Relaxed structures from a DFT study of Fe on In's site near the interface of amorphous HfO2 on amorphous In3GaZn2O8

They can include metastable forms and reference structures, such as a clean host or a free molecule. Learned potentials proposed many of the starting structures, and made any amorphous part.

A periodic cell (FeGa10Hf40In29O160Zn20, charge +2, net moment 1 μB), relaxed in r2SCAN:
260
Lattice="11 0 0 0 11 0 0 0 26.6804" pbc="T T T"
O 8.131 1.309 0.031
O 5.961 8.308 0.02
In 1.67 9.121 0.181
O 4.169 5.643 0.344
Fe 9.75 1.511 0.648
O 4.544 0.134 0.656
O 3.435 8.212 0.715
Ga 0.545 3.835 0.836
O 10.417 5.32 0.89
O 0.562 1.968 1.146
O 0.381 7.653 1.06
Zn 4.907 1.943 1.198
O 7.517 9.902 1.288
O 6.923 5.25 1.428
Zn 6.848 7.282 1.428
O 8.778 7.356 1.551
In 9.623 9.367 1.7
In 4.808 9.498 1.909
O 0.743 10.052 1.881
O 9.404 0.554 2.135
In 3.71 6.482 2.123
Zn 7.269 0.545 2.223
In 1.804 0.84 2.326
Ga 0.624 6.287 2.319
O 1.37 4.48 2.429
In 8.799 5.263 2.35
O 6.447 2.301 2.512
Zn 5.874 4.109 2.55
O 3.47 2.119 2.572
O 9.346 3.28 2.818
O 5.38 7.606 2.773
O 3.101 10.274 3.091
O 2.058 7.075 3.197
O 5.833 10.685 3.428
O 4.501 4.989 3.501
Zn 3.017 3.683 3.601
O 10.411 6.035 3.69
In 1.507 9.005 3.677
O 10.187 9.183 3.823
Zn 4.289 0.75 3.871
Zn 7.888 2.545 3.922
O 0.695 1.506 4.105
In 0.02 3.754 4.105
O 7.807 5.639 4.235
In 10.06 0.232 4.46
In 5.755 6.598 4.71
In 9.185 7.469 4.694
O 8.091 0.713 4.751
O 7.233 8.126 4.887
O 1.878 3.799 5.165
In 6.646 10.004 5.273
O 3.553 1.437 5.447
O 7.085 3.116 5.63
O 9.784 3.782 5.721
O 3.844 6.945 5.667
O 1.801 9.102 5.7
Ga 8.053 4.713 5.892
In 1.598 1.581 6.178
O 4.721 9.796 6.255
O 10.825 0.228 6.425
In 2.661 5.346 6.392
O 6.277 5.501 6.399
O 9.869 8.088 6.543
Ga 3.373 8.516 6.521
Ga 4.245 0.483 6.897
In 7.67 1.484 6.894
Zn 5.512 3.604 6.928
Zn 0.344 9.297 6.95
O 7.502 10.428 7.123
O 5.6 1.608 7.388
O 8.785 5.447 7.459
O 0.996 5.678 7.505
O 3.839 4.236 7.604
In 10.566 4.12 7.726
O 2.701 0.429 7.846
Ga 9.141 7.19 7.94
O 0.866 2.419 7.967
O 9.091 2.376 8.063
Zn 6.423 6.091 8.213
O 2.9 8.167 8.267
In 10.4 0.683 8.523
O 7.519 7.662 8.727
O 6.365 4.106 8.817
O 0.525 9.842 8.824
Zn 1.48 6.835 9.022
In 7.05 9.781 9.063
O 10.399 7.102 9.287
Zn 5.441 1.367 9.411
Zn 2.167 2.031 9.37
In 2.671 9.893 9.481
O 4.968 10.437 9.548
In 4.364 4.507 9.649
O 7.305 1.193 9.682
O 9.092 10.084 9.685
In 8.037 3.375 9.76
O 10.045 4.305 9.81
O 5.316 6.464 9.85
O 4.025 2.482 9.917
O 2.675 5.725 10.248
Ga 10.527 8.872 10.245
O 10.464 1.262 10.498
O 2.338 0.518 10.729
O 1.335 8.097 10.695
Ga 9.802 5.976 10.788
In 7.037 7.147 11.017
In 3.802 7.268 11.103
O 6.661 9.176 11.137
In 8.572 0.588 11.229
O 1.683 3.019 11.207
O 8.012 5.319 11.167
O 9.171 7.727 11.345
Ga 5.162 10.185 11.544
In 10.631 3.083 11.594
O 3.556 9.22 11.587
Zn 0.788 0.43 11.828
O 8.519 2.723 11.754
In 3.589 1.957 11.955
O 4.092 4.136 12.075
In 2.057 4.854 12.111
O 10.821 9.75 12.079
O 5.458 0.924 12.236
O 10.891 5.297 12.172
O 5.422 6.831 12.559
In 1.371 8.408 12.786
Zn 8.067 4.256 12.876
O 8.094 10.745 13.026
O 10.845 1.54 13.146
In 9.158 8.845 13.122
O 2.616 6.653 13.198
Ga 5.029 5.157 13.251
O 2.641 1.023 13.596
O 5.221 9.885 13.69
O 6.42 4.116 13.783
O 10.74 7.555 13.878
O 1.246 3.974 13.958
Zn 5.888 8.089 14.037
O 7.743 7.748 14.084
Hf 6.396 0.42 14.215
O 9.215 4.636 14.387
Hf 10.991 5.635 14.364
Zn 3.405 10.396 14.383
Zn 9.803 0.739 14.659
Hf 1.198 2.072 14.678
O 2.251 8.807 14.71
O 4.35 5.317 14.992
O 5.215 1.934 15.074
Hf 3.178 7.007 15.329
O 0.533 -0.001 15.398
O 8.129 0.358 15.4
Zn 8.29 6.728 15.558
O 10.426 2.439 15.652
Hf 5.839 3.891 15.742
O 4.91 8.017 15.72
O 1.509 5.952 15.823
O 2.484 2.37 16.233
O 5.881 10.769 16.21
O 7.505 2.769 16.333
O 10.009 5.962 16.256
Hf 9.244 3.88 16.388
O 7.002 5.416 16.372
O 3.174 10.686 16.384
Hf 1.358 9.758 16.665
Hf 4.371 1.227 16.826
O 7.65 7.924 17.069
Hf 7.84 0.885 17.301
O 2.552 7.814 17.315
O 10.847 8.266 17.332
Hf 5.861 8.955 17.284
O 4.695 3.413 17.356
O 0.143 4.093 17.575
Hf 0.63 6.375 17.63
O 9.576 10.658 17.655
Hf 2.003 3.264 17.925
O 8.645 4.61 18.201
O 5.96 1.279 18.301
O 9.223 2.018 18.311
Hf 7.087 5.98 18.348
Hf 9.095 8.79 18.307
O 5.311 7.291 18.392
O 7.298 10.058 18.505
O 1.377 10.597 18.534
O 3.375 1.851 18.696
O 2.196 5.149 18.708
O 4.664 9.77 18.809
O 0.869 2.079 19.1
Hf 3.525 8.04 19.186
Hf 10.494 0.495 19.302
Hf 5.208 2.974 19.416
Hf 10.066 3.622 19.412
O 6.08 4.733 19.436
O 10.678 5.827 19.5
O 8.352 7.157 19.474
O 1.47 7.672 19.734
O 10.139 9.369 19.934
Hf 2.583 0.562 20.104
Hf 6.199 10.97 20.136
O 6.781 2.202 20.5
Hf 1.522 5.721 20.61
O 3.668 6.589 20.595
O 9.872 1.916 20.743
O 8.7 4.437 20.704
O 4.524 1.016 20.789
O 2.939 9.572 20.777
O 0.717 0.085 21.044
O 0.494 3.961 21.045
O 7.955 10.798 21.044
O 4.257 3.657 21.114
Hf 9.294 6.304 21.111
Hf 0.753 8.993 21.183
O 2.281 1.884 21.714
O 5.812 9.572 21.705
Hf 7.482 3.386 21.911
O 0.106 6.939 21.881
Hf 0.32 2.113 22.119
O 7.975 7.532 22.067
Hf 4.384 5.484 22.156
O 6.388 5.067 22.414
O 2.281 5.596 22.492
Hf 7.872 9.492 22.485
Hf 4.07 2.173 22.661
Hf 4.007 9.182 22.67
O 10.029 9.309 22.713
O 1.97 8.556 22.866
O 8.862 5.309 23.017
O 4.032 0.128 23.24
O 6.145 2.212 23.19
O 8.833 2.545 23.235
O 4.764 7.29 23.22
O 4.04 4.054 23.619
O 0.444 0.649 23.781
Hf 7.224 6.467 23.763
Hf 1.325 6.823 23.764
O 0.347 3.19 23.878
O 8.417 10.785 24.209
O 7.077 8.495 24.259
Hf 9.623 4.192 24.51
Hf 10.397 10.085 24.476
Hf 7.456 1.686 24.602
O 3.106 1.984 24.723
O 3.9 9.182 24.836
O 10.923 5.818 24.866
O 2.782 6.29 25.021
O 5.748 5.819 25.072
O 6.098 0.238 25.247
O 0.501 8.394 25.16
Hf 3.982 0.168 25.322
O 7.804 3.545 25.289
Hf 1.056 1.829 25.397
O 8.414 6.159 25.43
Hf 3.642 4.228 25.569
Hf 4.457 7.319 25.57
Hf 7.256 9.688 25.904
O 2.054 0.041 26.085
O 9.253 9.027 26.097
O 10.477 0.444 26.178
O 10.224 2.946 26.2
O 1.866 3.647 26.256
Zn 6.577 4.561 26.341
Hf 10.014 7.035 26.262
O 5.11 3.145 26.419

A periodic cell (FeGa10Hf40In29O160Zn20, charge +2, net moment 1 μB), relaxed in r2SCAN:
260
Lattice="11 0 0 0 11 0 0 0 26.6804" pbc="T T T"
In 1.763 9.069 0.213
O 4.179 5.652 0.339
O 4.792 0.072 0.613
Fe 9.735 1.486 0.685
Ga 0.52 3.832 0.804
O 10.267 5.185 0.777
O 3.555 8.219 0.757
O 0.619 7.385 0.962
Zn 4.939 1.906 1.173
O 0.379 2.048 1.382
O 6.954 5.273 1.409
Zn 6.926 7.316 1.39
O 7.397 9.754 1.377
O 8.885 7.339 1.567
In 9.59 9.374 1.761
O 0.738 9.912 1.875
In 4.923 9.495 1.956
In 1.814 0.761 2.11
In 3.762 6.496 2.134
O 9.348 0.448 2.232
Zn 7.28 0.498 2.231
O 1.371 4.487 2.391
In 8.825 5.225 2.358
Ga 0.74 6.28 2.419
O 3.444 2.074 2.487
O 6.442 2.286 2.492
Zn 5.886 4.106 2.484
O 5.46 7.581 2.776
O 9.288 3.24 2.878
O 3.115 10.268 3.027
O 2.151 7.09 3.297
Zn 3.018 3.647 3.525
O 4.512 4.96 3.474
O 5.837 10.704 3.504
O 10.444 6.003 3.682
In 1.56 9.025 3.749
Zn 4.251 0.757 3.83
Zn 7.826 2.486 3.931
O 10.253 9.148 3.88
O 0.753 1.438 4.091
In 0.025 3.641 4.066
O 7.849 5.644 4.24
In 10.068 0.233 4.425
In 5.799 6.584 4.713
In 9.223 7.441 4.701
O 8.104 0.694 4.824
O 7.271 8.114 4.922
O 1.897 3.771 5.111
In 6.676 9.989 5.317
O 3.581 1.434 5.437
O 7.102 3.098 5.646
O 9.827 3.778 5.725
O 3.901 6.909 5.741
O 1.874 9.063 5.787
Ga 8.092 4.684 5.874
In 1.611 1.565 6.149
O 4.756 9.765 6.314
O 10.832 0.213 6.426
In 2.68 5.29 6.359
O 6.306 5.463 6.383
O 9.903 8.061 6.552
Ga 3.439 8.466 6.611
Ga 4.272 0.478 6.872
In 7.7 1.463 6.899
Zn 5.532 3.579 6.911
Zn 0.341 9.302 6.936
O 7.531 10.407 7.171
O 5.628 1.58 7.401
O 8.786 5.44 7.458
O 1.022 5.654 7.487
O 3.851 4.187 7.591
In 10.569 4.106 7.727
O 2.723 0.442 7.819
O 0.88 2.413 7.947
Ga 9.147 7.187 7.941
O 9.101 2.359 8.084
Zn 6.515 6.045 8.184
O 3.024 8.142 8.416
In 10.419 0.671 8.524
O 7.541 7.658 8.744
O 6.396 4.062 8.815
O 0.558 9.817 8.833
Zn 1.426 6.774 9.021
In 7.08 9.776 9.099
O 10.399 7.083 9.292
Zn 5.463 1.351 9.412
Zn 2.161 2.099 9.369
In 2.678 9.996 9.438
In 4.406 4.478 9.631
O 4.965 10.425 9.583
O 7.32 1.155 9.738
O 9.126 10.074 9.712
In 8.052 3.335 9.785
O 10.042 4.298 9.818
O 5.374 6.426 9.774
O 4.041 2.467 9.913
O 2.712 5.699 10.208
Ga 10.544 8.846 10.254
O 10.478 1.276 10.494
O 2.326 0.56 10.724
In 3.792 7.415 10.674
O 1.331 7.998 10.715
Ga 9.788 5.962 10.799
In 7.015 7.128 11.049
O 1.69 3.053 11.187
O 7.999 5.304 11.19
O 6.657 9.166 11.161
In 8.619 0.57 11.269
O 9.161 7.709 11.344
In 10.646 3.093 11.622
O 3.528 9.213 11.584
Ga 5.15 10.177 11.572
Zn 0.783 0.406 11.817
O 8.529 2.712 11.791
In 3.583 1.975 11.948
O 4.1 4.125 12.081
In 2.081 4.885 12.084
O 10.832 9.718 12.062
O 5.459 0.941 12.244
O 10.895 5.299 12.173
O 5.272 6.867 12.475
In 1.369 8.371 12.785
Zn 8.084 4.258 12.909
O 10.832 1.513 13.129
In 9.138 8.803 13.127
O 8.146 10.732 13.091
Ga 5.019 5.198 13.223
O 2.263 6.517 13.431
O 2.644 1.006 13.568
O 5.225 9.895 13.667
O 6.439 4.229 13.829
O 1.228 3.918 13.94
O 10.692 7.584 13.937
O 7.686 7.672 14.033
Zn 5.83 8.066 13.972
Hf 6.365 0.483 14.194
Zn 3.401 10.373 14.34
O 9.303 4.599 14.388
Hf 0.077 5.666 14.36
Zn 9.77 0.679 14.628
Hf 1.196 2.038 14.644
O 2.255 8.797 14.697
O 4.308 5.346 14.965
O 5.239 2.006 15.095
O 0.46 10.917 15.348
O 8.052 0.615 15.399
Hf 3.108 6.991 15.372
Zn 8.269 6.744 15.571
O 10.451 2.367 15.663
O 4.865 8.02 15.679
Hf 5.794 3.984 15.777
O 1.491 5.882 15.934
O 2.461 2.379 16.206
O 5.845 10.81 16.157
Hf 9.345 3.841 16.333
O 9.973 5.971 16.299
O 3.119 10.743 16.3
O 6.854 5.574 16.418
O 7.495 2.95 16.454
Hf 1.359 9.76 16.644
Hf 4.314 1.268 16.812
O 7.593 8.04 17.021
Hf 5.759 9.03 17.178
Hf 7.765 0.987 17.331
O 4.588 3.477 17.343
O 2.496 7.852 17.331
O 10.784 8.325 17.372
O 0.13 4.097 17.584
Hf 0.631 6.461 17.688
O 9.451 10.736 17.653
Hf 2.032 3.334 17.884
O 8.657 4.719 18.159
O 5.897 1.321 18.282
O 9.213 2.13 18.276
Hf 6.924 6.179 18.339
Hf 9.015 8.853 18.302
O 5.279 7.43 18.442
O 7.198 10.089 18.533
O 1.273 10.683 18.476
O 4.468 9.919 18.563
O 3.342 1.896 18.675
O 2.168 5.179 18.742
O 0.886 2.154 19.124
Hf 10.475 0.56 19.236
O 6.055 4.784 19.313
Hf 5.202 3.001 19.43
Hf 10.127 3.639 19.448
O 8.346 7.186 19.438
Hf 3.536 8.17 19.355
O 10.647 5.822 19.489
O 1.428 7.696 19.724
O 9.981 9.498 19.985
Hf 2.48 0.674 20.088
Hf 5.892 10.736 20.061
O 6.782 2.376 20.485
O 8.673 4.44 20.641
Hf 1.514 5.756 20.641
O 4.472 1.036 20.747
O 9.827 1.925 20.716
O 3.599 6.597 20.65
O 2.695 9.686 20.724
O 0.622 0.162 21.02
O 5.095 9.087 20.972
O 4.253 3.683 21.126
O 0.465 3.972 21.075
Hf 9.269 6.282 21.098
Hf 0.679 9.055 21.168
O 7.338 10.67 21.409
O 2.265 1.899 21.756
O 0.071 6.936 21.863
Hf 7.497 3.424 21.954
Hf 0.281 2.115 22.138
O 8 7.533 22.059
Hf 4.365 5.477 22.209
O 6.377 5.121 22.381
O 2.248 5.581 22.52
Hf 3.889 9.129 22.613
Hf 8.163 9.448 22.62
Hf 4.107 2.143 22.671
O 1.934 8.539 22.811
O 10.181 9.335 22.767
O 8.836 5.253 22.998
O 4.169 0.043 23.189
O 6.179 2.261 23.212
O 8.913 2.511 23.229
O 4.745 7.328 23.266
O 4.025 4.031 23.634
O 0.561 0.61 23.784
Hf 7.237 6.482 23.776
Hf 1.32 6.813 23.79
O 0.409 3.196 23.866
O 7.197 8.56 24.213
O 8.568 10.787 24.276
Hf 9.657 4.171 24.534
Hf 7.531 1.669 24.602
Hf 10.503 10.113 24.63
O 3.169 1.889 24.666
O 10.923 5.819 24.851
O 3.764 9.166 24.886
O 5.744 5.791 25.034
O 2.778 6.261 25.024
O 6.149 0.204 25.133
O 0.573 8.405 25.206
Hf 4.065 0.118 25.322
O 7.841 3.537 25.281
Hf 1.091 1.804 25.366
O 8.432 6.189 25.401
Hf 3.66 4.225 25.594
Hf 4.462 7.314 25.579
Hf 7.313 9.736 25.97
O 10.296 2.827 26.097
O 10.674 0.391 26.231
O 9.298 9.021 26.182
O 1.917 3.553 26.31
Zn 6.617 4.568 26.32
Hf 10.045 6.998 26.327
O 2.218 0.153 26.383
O 5.132 3.157 26.432
O 6.063 8.225 26.555
O 8.177 1.108 26.653

A periodic cell (FeGa10Hf40In29O160Zn20, charge +3), relaxed in r2SCAN:
260
Lattice="11 0 0 0 11 0 0 0 26.6804" pbc="T T T"
O 5.986 8.398 0.06
In 1.661 9.109 0.181
Fe 9.674 1.468 0.411
O 4.157 5.675 0.362
O 4.776 0.083 0.583
O 3.426 8.202 0.718
Ga 0.542 3.829 0.833
O 0.593 1.958 0.918
O 10.447 5.331 0.916
O 0.359 7.666 1.072
Zn 4.937 1.883 1.209
O 6.93 5.218 1.421
Zn 6.836 7.244 1.388
O 7.644 9.921 1.391
O 8.766 7.311 1.53
In 9.648 9.285 1.712
O 0.655 10.074 1.845
O 9.458 0.757 1.871
In 4.794 9.461 1.88
In 3.708 6.467 2.158
In 1.704 0.865 2.264
Ga 0.617 6.273 2.315
Zn 7.26 0.474 2.421
O 1.364 4.445 2.437
In 8.79 5.252 2.377
O 3.424 2.074 2.53
Zn 5.84 4.069 2.488
O 6.445 2.27 2.551
O 5.396 7.574 2.777
O 9.323 3.327 2.97
O 3.025 10.268 2.978
O 2.043 7.073 3.197
O 5.722 10.62 3.447
O 4.496 4.948 3.499
Zn 3.009 3.645 3.576
O 10.416 6.057 3.701
In 1.483 9.007 3.667
Zn 4.182 0.698 3.839
O 10.197 9.184 3.842
Zn 7.866 2.541 3.992
O 0.647 1.481 4.091
In 0.009 3.792 4.151
O 7.826 5.637 4.293
O 8.078 0.553 4.375
In 10.06 0.197 4.587
In 5.782 6.58 4.712
In 9.181 7.463 4.725
O 7.232 8.127 4.956
O 1.888 3.779 5.171
In 6.641 10.026 5.264
O 3.528 1.407 5.437
O 3.859 6.942 5.661
O 1.811 9.115 5.692
O 7.175 3.021 5.755
O 9.838 3.854 5.811
Ga 8.077 4.684 5.946
In 1.599 1.628 6.184
O 4.733 9.789 6.288
In 2.664 5.355 6.383
O 6.264 5.444 6.401
O 10.852 0.246 6.486
Ga 3.379 8.51 6.515
O 9.886 8.101 6.562
Ga 4.207 0.465 6.9
Zn 5.478 3.607 6.921
Zn 0.387 9.286 6.988
O 7.532 10.498 7.082
In 7.571 1.543 7.263
O 5.489 1.64 7.441
O 8.74 5.455 7.543
O 1.013 5.723 7.51
O 3.817 4.247 7.618
In 10.603 4.166 7.783
O 2.673 0.434 7.86
O 0.891 2.452 7.99
Ga 9.142 7.208 7.956
O 9.152 2.443 8.176
Zn 6.434 6.088 8.204
O 2.884 8.178 8.261
In 10.459 0.719 8.564
O 7.508 7.688 8.717
O 6.362 4.093 8.827
O 0.537 9.856 8.853
Zn 1.484 6.856 9.041
In 7.045 9.781 9.04
O 10.403 7.136 9.298
Zn 2.175 2.041 9.392
Zn 5.385 1.357 9.474
In 2.683 9.899 9.492
O 4.962 10.424 9.54
O 7.279 1.176 9.579
In 4.361 4.524 9.653
O 9.09 10.116 9.675
In 8.072 3.528 9.792
O 10.103 4.368 9.861
O 5.329 6.468 9.852
O 4.009 2.511 9.951
O 2.673 5.736 10.264
Ga 10.529 8.906 10.26
O 10.479 1.27 10.546
O 2.341 0.529 10.738
O 1.322 8.089 10.713
Ga 9.842 6.034 10.828
In 7.043 7.176 11.023
In 3.812 7.265 11.123
O 6.671 9.202 11.129
In 8.544 0.622 11.19
O 1.68 3.022 11.244
O 8.04 5.359 11.185
O 9.178 7.771 11.356
In 10.629 3.107 11.624
O 3.552 9.223 11.576
Ga 5.16 10.183 11.555
O 8.498 2.746 11.726
Zn 0.815 0.461 11.875
In 3.595 1.982 11.986
O 4.093 4.155 12.091
In 2.06 4.864 12.135
O 10.848 9.774 12.096
O 5.466 0.939 12.203
O 10.903 5.326 12.209
O 5.439 6.847 12.561
In 1.371 8.405 12.803
Zn 8.075 4.271 12.894
O 8.098 10.786 13.003
In 9.169 8.886 13.14
O 10.819 1.56 13.166
O 2.634 6.663 13.205
Ga 5.036 5.176 13.261
O 2.608 1.006 13.577
O 5.219 9.901 13.668
O 6.423 4.123 13.778
O 10.735 7.569 13.897
O 1.24 3.975 13.976
Zn 5.896 8.108 14.041
O 7.752 7.77 14.08
Hf 6.398 0.434 14.217
O 9.225 4.63 14.396
Hf 10.993 5.648 14.394
Zn 3.406 10.393 14.389
Zn 9.794 0.739 14.668
Hf 1.198 2.072 14.696
O 2.251 8.809 14.718
O 4.361 5.328 15.002
O 5.205 1.941 15.055
Hf 3.183 7.013 15.345
O 0.533 0.008 15.391
O 8.125 0.332 15.397
Zn 8.292 6.744 15.557
O 10.413 2.436 15.652
Hf 5.843 3.893 15.741
O 4.912 8.03 15.711
O 1.513 5.956 15.841
O 2.49 2.375 16.225
O 5.87 10.769 16.189
O 7.503 2.757 16.317
O 10.002 5.969 16.272
Hf 9.229 3.89 16.409
O 7.03 5.401 16.372
O 3.17 10.69 16.377
Hf 1.354 9.759 16.665
Hf 4.369 1.229 16.817
O 7.641 7.921 17.064
Hf 7.841 0.885 17.299
O 4.698 3.42 17.349
O 2.558 7.82 17.315
O 10.852 8.27 17.323
Hf 5.857 8.958 17.284
O 0.143 4.089 17.566
O 9.578 10.661 17.637
Hf 0.638 6.387 17.653
Hf 2.003 3.269 17.922
O 8.641 4.602 18.218
O 5.949 1.274 18.28
O 9.231 2.025 18.29
Hf 9.093 8.795 18.291
Hf 7.086 5.983 18.352
O 5.309 7.282 18.386
O 7.297 10.064 18.485
O 1.379 10.608 18.522
O 3.372 1.851 18.685
O 2.203 5.137 18.724
O 4.669 9.762 18.808
O 0.874 2.089 19.098
Hf 3.526 8.033 19.193
Hf 10.502 0.491 19.287
Hf 5.2 2.972 19.405
Hf 10.074 3.617 19.423
O 6.093 4.727 19.449
O 10.684 5.8 19.504
O 8.363 7.158 19.462
O 1.463 7.646 19.71
O 10.152 9.37 19.902
Hf 2.576 0.571 20.105
Hf 6.195 10.972 20.123
O 6.789 2.193 20.447
Hf 1.52 5.702 20.628
O 3.663 6.604 20.626
O 9.881 1.897 20.724
O 8.711 4.443 20.713
O 4.518 1.025 20.778
O 2.93 9.566 20.758
O 0.715 0.083 21.034
O 7.951 10.785 21.018
O 4.275 3.66 21.121
O 0.476 3.946 21.092
Hf 9.292 6.311 21.116
Hf 0.749 8.982 21.166
O 2.263 1.901 21.713
O 5.804 9.575 21.697
Hf 7.435 3.405 21.862
O 0.12 6.911 21.871
Hf 0.293 2.089 22.135
O 7.941 7.521 22.055
Hf 4.386 5.482 22.179
O 6.386 5.083 22.426
O 2.282 5.561 22.509
Hf 7.849 9.48 22.465
Hf 4.066 2.165 22.648
O 10.052 9.258 22.637
Hf 3.999 9.161 22.653
O 1.973 8.523 22.845
O 8.866 5.349 23.022
O 6.128 2.191 23.096
O 8.832 2.569 23.145
O 3.976 0.105 23.208
O 4.819 7.286 23.229
O 4.053 4.043 23.644
O 0.572 0.562 23.749
Hf 7.207 6.497 23.779
Hf 1.331 6.803 23.768
O 0.251 3.078 23.992
O 8.475 10.76 24.086
O 7.143 8.512 24.313
Hf 10.429 10.039 24.394
Hf 7.477 1.625 24.473
Hf 9.555 4.203 24.487
O 3.156 1.952 24.736
O 3.886 9.156 24.818
O 10.921 5.792 24.866
O 6.098 0.175 25.027
O 2.811 6.31 25.015
O 5.759 5.832 25.116
O 7.72 3.512 25.169
O 0.519 8.368 25.152
Hf 4.045 0.115 25.293
Hf 1.197 1.772 25.384
O 8.419 6.1 25.445
Hf 3.642 4.262 25.59
Hf 4.479 7.336 25.603
O 10.5 0.485 25.976
Hf 7.319 9.8 25.953
O 9.286 9.036 26.091
O 2.156 0.03 26.181
O 1.821 3.69 26.187
Zn 6.596 4.513 26.329
Hf 10.01 7.017 26.252
O 8.076 1.034 26.441
O 9.876 3.043 26.407
O 5.066 3.184 26.508
